Relaxed structures from a DFT study of interstitial H at the perfect screw dislocation in BN (F-43m)

They can include metastable forms and reference structures, such as a clean host or a free molecule. Learned potentials proposed many of the starting structures, and made any amorphous part.

The defect in the dipole's cell (B288HN288, charge +1), relaxed in r2SCAN:
577
Lattice="13.5706 -12.5353 1.2763 13.1723 12.5353 -1.2763 0 0 10.2107" pbc="T T T"
B 9.371 6.502 -0.498
N 9.369 8.054 -0.49
N 10.878 3.885 -0.354
N 19.719 3.976 -0.391
B 18.244 6.572 -0.388
B 10.848 8.577 -0.38
B 12.348 4.419 -0.307
B 16.767 4.476 -0.28
N 12.342 5.982 -0.341
N 16.772 6.034 -0.325
B 13.813 6.52 -0.31
N 13.81 8.082 -0.299
B 15.278 8.623 -0.284
N 10.847 10.132 -0.32
N 18.264 1.882 -0.151
B 15.323 2.365 -0.154
N 15.31 3.93 -0.242
N 15.266 10.187 -0.221
B 12.308 10.672 -0.228
N 13.876 1.819 -0.132
N 12.479 -0.296 0.045
B 9.51 0.192 0.019
B 13.918 0.25 0.004
B 2.752 0.281 -0.011
B 18.295 0.314 0.013
N 16.873 -0.239 0.064
N 2.721 1.848 0.132
B 16.925 -1.815 0.212
B 7.054 0.388 0.234
B 4.168 2.396 0.226
N 11.049 -2.406 0.262
N 8.156 -0.386 0.257
N 4.164 3.951 0.322
B 5.64 4.475 0.444
N 9.57 -4.488 0.47
B 19.944 -3.904 0.5
N 19.937 -2.332 0.451
B 8.085 -1.857 0.494
N 7.135 1.865 0.491
B 7.129 6.533 0.589
N 8.056 -6.514 0.676
B 21.448 -1.853 0.725
N 21.959 3.937 0.653
B 6.564 -3.886 0.791
N 6.568 -2.329 0.826
B 8.651 2.332 0.785
N 8.641 3.893 0.755
N 10.118 5.972 0.829
N 5.077 -4.409 0.888
N 21.517 -0.366 0.91
B 21.856 2.467 0.921
B 10.127 4.411 0.858
B 18.969 4.505 0.908
N 18.989 6.049 0.856
B 11.596 6.499 0.905
N 11.594 8.057 0.916
N 20.451 1.907 1.001
N 13.099 3.903 1.01
N 17.512 3.96 0.999
B 14.561 4.445 1.014
N 14.558 6.008 0.976
B 16.026 6.55 0.963
N 16.026 8.111 0.97
B 13.064 8.595 0.977
N 13.057 10.157 1.038
B 3.554 -1.806 1.069
B 22.903 0.194 1.078
B 20.423 0.386 1.13
N 11.664 1.794 1.09
B 13.117 2.336 1.096
B 17.509 2.401 1.101
B 14.515 10.701 1.086
N 25.859 -0.299 1.163
N 3.505 -0.236 1.226
B 0.559 0.247 1.232
N 16.074 1.849 1.157
N 11.905 -10.753 1.341
N 14.674 -0.268 1.324
B 11.721 0.22 1.278
B 4.93 0.323 1.311
B 16.112 0.278 1.291
N 22.926 1.708 1.251
B 13.346 -10.208 1.396
B 14.71 -1.837 1.446
N 10.295 -0.324 1.353
N 19.073 -0.207 1.365
N 13.306 -8.637 1.524
B 14.776 -8.095 1.538
N 13.254 -2.379 1.479
B 10.301 -1.882 1.536
N 4.915 1.878 1.502
N 14.765 -6.532 1.576
B 11.8 -6.039 1.633
B 16.24 -5.995 1.603
N 11.794 -4.482 1.609
N 16.231 -4.431 1.587
B 13.267 -3.942 1.553
B 17.708 -3.902 1.629
N 17.69 -2.33 1.56
B 19.162 -1.805 1.599
B 10.32 -8.125 1.712
N 10.31 -6.57 1.72
N 19.212 -6.509 1.746
N 8.836 -2.42 1.715
B 6.371 2.411 1.691
B 8.824 -3.945 1.793
N 6.39 3.945 1.769
N 20.697 -4.443 1.854
B 7.885 4.439 1.94
N 7.882 5.994 1.934
B 7.303 -5.969 2.01
N 7.317 -4.428 1.992
B 22.194 -3.948 2.015
B 21.194 4.499 2.002
N 22.199 -2.409 2.061
B 9.371 6.501 2.053
N 9.37 8.052 2.062
B 4.328 -3.888 2.213
B 23.671 -1.881 2.219
B 5.788 -1.789 2.249
N 9.433 1.775 2.229
N 10.878 3.885 2.199
N 19.719 3.977 2.158
B 12.348 4.419 2.246
N 12.342 5.982 2.211
N 16.771 6.035 2.229
B 13.813 6.52 2.243
B 18.243 6.574 2.165
B 10.85 8.574 2.17
N 10.851 10.126 2.229
N 4.316 -2.322 2.277
B 10.896 2.314 2.285
B 19.684 2.441 2.273
N 15.309 3.931 2.312
B 16.766 4.478 2.273
N 13.81 8.082 2.253
B 15.279 8.623 2.269
N 15.267 10.187 2.331
B 12.311 10.669 2.322
N 23.671 -0.328 2.351
N 13.875 1.819 2.422
N 18.262 1.883 2.398
B 15.321 2.366 2.4
N 1.312 -0.267 2.48
N 5.703 -0.205 2.516
B 25.106 0.213 2.46
B 2.753 0.281 2.54
N 14.094 -10.719 2.644
N 12.479 -0.296 2.599
N 16.872 -0.239 2.617
B 9.511 0.193 2.571
B 13.918 0.25 2.558
B 18.292 0.316 2.562
B 11.129 -10.242 2.673
B 15.543 -10.173 2.702
B 12.505 -1.861 2.733
N 2.722 1.848 2.683
N 15.522 -8.608 2.801
B 12.556 -8.122 2.842
N 14.012 -4.457 2.838
B 15.483 -3.918 2.833
N 11.049 -2.406 2.815
N 15.466 -2.352 2.763
B 16.925 -1.815 2.765
N 8.157 -0.386 2.81
B 7.054 0.389 2.786
B 4.169 2.396 2.778
N 11.071 -8.663 2.887
B 16.99 -8.068 2.863
N 12.543 -6.558 2.88
N 16.984 -6.509 2.899
B 14.021 -6.019 2.856
B 11.052 -3.959 2.9
N 4.165 3.951 2.874
B 18.464 -5.984 2.976
N 9.57 -4.486 3.023
N 18.459 -4.422 2.96
N 19.938 -2.333 3.004
B 8.085 -1.855 3.047
N 7.135 1.865 3.044
B 5.641 4.474 2.996
B 9.565 -6.026 3.057
B 19.944 -3.905 3.052
B 7.129 6.532 3.142
N 8.055 -6.511 3.227
N 21.963 3.938 3.19
B 6.564 -3.884 3.345
B 21.449 -1.856 3.278
B 8.651 2.332 3.337
N 8.641 3.893 3.308
N 5.076 -4.408 3.442
N 6.568 -2.327 3.38
B 21.851 2.473 3.427
B 10.127 4.411 3.411
N 10.118 5.971 3.382
N 18.99 6.048 3.408
N 21.519 -0.368 3.468
N 20.451 1.905 3.532
B 18.972 4.504 3.457
N 14.558 6.008 3.529
B 11.596 6.498 3.458
B 16.026 6.55 3.516
N 11.595 8.056 3.469
N 16.026 8.111 3.523
B 13.065 8.594 3.53
B 3.554 -1.806 3.622
B 22.902 0.184 3.635
N 11.664 1.794 3.643
B 13.117 2.337 3.65
N 13.099 3.903 3.563
N 17.514 3.96 3.552
B 14.561 4.445 3.568
N 13.057 10.156 3.59
B 14.516 10.7 3.638
N 25.866 -0.3 3.712
B 20.422 0.385 3.67
N 16.077 1.849 3.711
B 17.513 2.402 3.652
N 3.506 -0.236 3.779
B 0.566 0.246 3.782
B 11.721 0.221 3.831
B 16.114 0.279 3.845
N 11.894 -10.75 3.904
N 10.295 -0.324 3.906
N 14.675 -0.267 3.878
N 19.075 -0.207 3.914
B 4.93 0.323 3.864
N 22.903 1.723 3.88
B 13.343 -10.206 3.95
N 13.255 -2.379 4.032
B 14.711 -1.836 3.999
N 13.307 -8.636 4.076
B 14.777 -8.094 4.09
N 14.765 -6.531 4.129
N 16.232 -4.431 4.14
B 13.268 -3.942 4.106
N 17.691 -2.33 4.112
B 10.301 -1.881 4.089
N 4.916 1.878 4.055
B 11.801 -6.038 4.185
B 16.24 -5.994 4.156
N 11.795 -4.481 4.162
B 17.708 -3.902 4.182
B 19.163 -1.805 4.151
B 6.372 2.411 4.244
B 10.326 -8.124 4.256
N 10.311 -6.569 4.272
N 19.212 -6.51 4.298
B 8.824 -3.945 4.346
N 8.836 -2.419 4.268
N 6.391 3.945 4.321
N 20.698 -4.445 4.406
N 7.317 -4.428 4.545
B 7.885 4.438 4.493
B 21.202 4.498 4.544
N 7.882 5.994 4.486
B 7.304 -5.97 4.561
B 22.195 -3.953 4.567
N 22.203 -2.417 4.612
B 9.371 6.5 4.607
N 9.37 8.05 4.615
N 19.727 3.974 4.708
B 18.245 6.572 4.718
B 10.851 8.572 4.724
B 4.328 -3.888 4.767
N 4.316 -2.322 4.831
B 23.68 -1.899 4.763
B 5.788 -1.789 4.802
N 9.433 1.775 4.782
B 10.896 2.314 4.838
B 19.693 2.438 4.819
N 10.877 3.885 4.752
B 12.348 4.419 4.799
B 16.768 4.477 4.826
N 12.342 5.982 4.764
N 16.772 6.035 4.782
B 13.812 6.52 4.796
N 13.81 8.082 4.806
B 15.278 8.623 4.822
N 10.852 10.123 4.783
N 23.69 -0.352 4.887
N 15.31 3.931 4.865
N 15.266 10.187 4.884
B 12.312 10.666 4.875
N 1.313 -0.267 5.032
B 25.126 0.203 5.004
N 13.877 1.82 4.975
N 18.273 1.882 4.952
B 15.324 2.366 4.954
N 5.703 -0.205 5.069
B 9.511 0.192 5.124
B 2.754 0.281 5.093
B 13.919 0.25 5.111
B 18.301 0.316 5.116
N 14.103 -10.718 5.192
B 11.14 -10.234 5.234
N 12.48 -0.296 5.151
N 16.877 -0.238 5.171
N 2.724 1.848 5.236
B 15.549 -10.172 5.252
N 15.467 -2.351 5.316
B 12.505 -1.861 5.286
B 16.927 -1.815 5.318
B 7.054 0.389 5.339
B 4.17 2.396 5.331
N 11.078 -8.66 5.436
N 15.524 -8.607 5.353
B 12.562 -8.12 5.393
B 16.991 -8.068 5.415
N 12.545 -6.557 5.433
B 14.022 -6.018 5.408
N 14.013 -4.456 5.39
B 15.484 -3.918 5.386
N 11.049 -2.406 5.368
N 8.156 -0.386 5.363
N 4.165 3.951 5.427
N 16.985 -6.509 5.452
B 18.464 -5.984 5.529
N 18.459 -4.422 5.512
B 11.052 -3.959 5.453
B 5.641 4.474 5.549
B 9.568 -6.028 5.608
N 9.57 -4.487 5.576
B 19.945 -3.906 5.605
N 19.941 -2.336 5.557
B 8.085 -1.856 5.6
N 7.135 1.865 5.597
N 21.986 3.914 5.716
B 7.129 6.532 5.695
N 8.059 -6.514 5.777
B 21.454 -1.867 5.829
B 21.902 2.431 5.803
B 6.565 -3.886 5.898
N 6.568 -2.328 5.933
B 8.651 2.332 5.89
N 8.641 3.893 5.861
N 10.118 5.971 5.935
N 5.077 -4.409 5.995
N 21.539 -0.382 6.011
B 10.126 4.411 5.964
B 18.977 4.5 6.008
N 18.993 6.044 5.96
B 11.596 6.498 6.011
N 11.594 8.056 6.023
B 22.941 0.124 6.142
N 20.5 1.894 6.073
N 13.099 3.903 6.116
N 17.518 3.958 6.104
B 14.561 4.445 6.12
N 14.558 6.008 6.082
B 16.026 6.55 6.068
N 16.026 8.111 6.076
B 13.064 8.594 6.083
N 13.057 10.156 6.144
B 3.554 -1.806 6.175
B 20.446 0.375 6.223
N 11.664 1.794 6.195
B 13.118 2.337 6.202
B 17.52 2.401 6.205
B 14.515 10.7 6.192
N 25.868 -0.303 6.264
N 3.506 -0.236 6.332
B 0.568 0.246 6.336
N 16.081 1.849 6.263
N 11.928 -10.748 6.443
N 14.677 -0.267 6.43
B 11.721 0.22 6.384
B 4.93 0.323 6.417
B 16.117 0.279 6.397
N 22.98 1.668 6.356
B 13.365 -10.205 6.495
N 10.295 -0.324 6.459
N 19.09 -0.207 6.468
N 13.313 -8.635 6.627
B 14.78 -8.093 6.642
N 13.255 -2.379 6.584
B 10.301 -1.882 6.642
B 14.712 -1.836 6.552
N 4.915 1.878 6.608
N 14.767 -6.53 6.681
B 11.803 -6.039 6.737
B 16.241 -5.994 6.708
N 11.795 -4.482 6.714
N 16.233 -4.43 6.692
B 13.268 -3.942 6.658
B 17.709 -3.902 6.735
N 17.694 -2.329 6.665
B 19.168 -1.806 6.705
B 10.336 -8.125 6.801
N 10.314 -6.572 6.824
N 8.836 -2.421 6.821
B 6.371 2.41 6.797
N 19.212 -6.51 6.851
B 8.824 -3.947 6.899
N 6.39 3.945 6.874
N 20.698 -4.445 6.959
B 7.884 4.439 7.046
N 7.882 5.994 7.04
B 7.307 -5.977 7.113
N 7.319 -4.433 7.097
B 22.195 -3.953 7.121
B 21.203 4.472 7.108
N 22.202 -2.418 7.167
B 9.371 6.501 7.16
N 9.37 8.051 7.169
B 4.328 -3.889 7.319
B 23.678 -1.897 7.324
N 9.433 1.775 7.335
N 10.877 3.885 7.304
N 19.733 3.965 7.259
N 12.342 5.982 7.317
N 16.772 6.034 7.334
B 13.812 6.52 7.349
B 18.245 6.57 7.269
B 10.85 8.574 7.279
N 10.85 10.126 7.339
N 4.316 -2.322 7.384
B 5.788 -1.79 7.355
N 23.684 -0.35 7.446
H 22.771 1.672 7.367
B 10.896 2.314 7.39
B 19.715 2.437 7.38
N 15.311 3.93 7.417
B 12.348 4.419 7.352
B 16.769 4.476 7.377
N 13.809 8.082 7.359
B 15.278 8.623 7.374
N 15.266 10.187 7.437
B 12.31 10.668 7.43
N 13.877 1.819 7.527
N 18.284 1.88 7.501
B 15.325 2.365 7.505
N 1.312 -0.268 7.586
N 5.703 -0.205 7.622
B 25.122 0.201 7.561
B 2.753 0.281 7.647
N 14.106 -10.719 7.746
B 11.209 -10.242 7.75
N 12.48 -0.296 7.704
N 16.88 -0.238 7.722
B 9.51 0.192 7.677
B 13.919 0.25 7.663
B 18.306 0.315 7.668
B 15.55 -10.173 7.806
B 12.505 -1.862 7.838
N 2.723 1.848 7.79
N 15.525 -8.607 7.906
B 12.564 -8.12 7.947
N 14.013 -4.456 7.943
B 15.484 -3.918 7.939
N 11.049 -2.407 7.92
N 15.468 -2.351 7.869
B 16.928 -1.814 7.87
N 8.156 -0.386 7.916
B 7.054 0.388 7.892
B 4.169 2.396 7.884
N 11.082 -8.671 7.983
B 16.991 -8.067 7.968
N 12.545 -6.559 7.985
N 16.985 -6.509 8.005
B 14.023 -6.018 7.961
B 11.052 -3.961 8.005
N 4.165 3.951 7.98
B 18.464 -5.984 8.082
N 9.57 -4.491 8.128
N 18.459 -4.422 8.065
N 19.939 -2.334 8.109
N 7.135 1.865 8.149
B 5.641 4.475 8.102
B 9.568 -6.034 8.16
B 19.945 -3.905 8.158
B 8.085 -1.857 8.152
B 7.129 6.533 8.247
N 8.064 -6.531 8.326
N 21.964 3.929 8.313
B 6.565 -3.887 8.449
B 21.45 -1.86 8.381
B 8.651 2.332 8.443
N 8.641 3.893 8.414
N 5.077 -4.41 8.547
N 6.568 -2.329 8.485
B 10.126 4.411 8.517
N 10.118 5.972 8.488
N 18.993 6.043 8.511
N 21.523 -0.371 8.564
B 18.974 4.5 8.564
N 14.558 6.008 8.634
B 11.596 6.499 8.564
B 16.026 6.549 8.62
N 11.594 8.057 8.576
N 16.026 8.111 8.628
B 13.064 8.595 8.636
B 3.554 -1.806 8.727
B 22.911 0.164 8.743
N 11.664 1.794 8.748
N 20.457 1.906 8.674
B 21.835 2.489 8.651
N 13.099 3.903 8.668
N 17.517 3.958 8.655
B 14.561 4.445 8.672
N 13.056 10.157 8.697
B 14.514 10.701 8.745
N 25.864 -0.302 8.82
B 20.431 0.38 8.8
N 16.08 1.848 8.813
B 13.118 2.336 8.754
B 17.519 2.4 8.757
N 3.505 -0.236 8.885
B 0.563 0.246 8.89
B 11.72 0.22 8.936
B 16.116 0.278 8.948
N 22.927 1.702 8.882
N 11.922 -10.755 8.996
N 10.295 -0.325 9.011
N 14.676 -0.267 8.982
N 19.079 -0.208 9.025
B 4.93 0.323 8.97
B 13.36 -10.208 9.054
N 13.255 -2.379 9.137
B 14.711 -1.836 9.104
N 13.31 -8.637 9.181
B 14.779 -8.094 9.196
N 14.766 -6.531 9.234
N 16.232 -4.431 9.245
B 13.268 -3.942 9.211
N 17.692 -2.33 9.218
B 10.301 -1.882 9.194
N 4.915 1.878 9.161
B 11.802 -6.04 9.291
B 16.24 -5.994 9.261
N 11.795 -4.483 9.267
B 17.708 -3.902 9.288
B 19.165 -1.806 9.258
B 6.371 2.41 9.349
B 10.326 -8.128 9.369
N 10.312 -6.575 9.377
N 19.212 -6.509 9.404
N 8.836 -2.421 9.373
N 6.39 3.945 9.427
N 20.697 -4.443 9.512
B 8.824 -3.948 9.45
N 7.319 -4.434 9.647
B 7.884 4.439 9.599
N 7.882 5.995 9.592
B 7.306 -5.978 9.665
B 22.194 -3.949 9.674
N 22.199 -2.411 9.719
B 21.191 4.5 9.673
B 4.328 -3.889 9.871
N 4.316 -2.323 9.936
B 23.673 -1.886 9.877
B 5.788 -1.79 9.906
N 9.433 1.775 9.887
B 10.896 2.314 9.943
B 19.683 2.44 9.947
N 23.675 -0.337 10.004
N 1.31 -0.267 10.139
B 25.11 0.21 10.117
N 5.703 -0.205 10.175
N 14.101 -10.719 10.301
B 11.148 -10.24 10.326
B 15.547 -10.173 10.36
N 15.466 -2.352 10.421
B 12.505 -1.862 10.391
N 11.074 -8.667 10.544
N 15.523 -8.608 10.46
B 12.559 -8.123 10.501
B 16.99 -8.068 10.521
N 12.543 -6.56 10.538
B 14.021 -6.019 10.514
N 14.012 -4.457 10.496
B 15.483 -3.918 10.491
N 16.985 -6.509 10.558
B 18.464 -5.984 10.634
N 18.459 -4.422 10.618
B 11.052 -3.96 10.558
B 9.566 -6.029 10.716
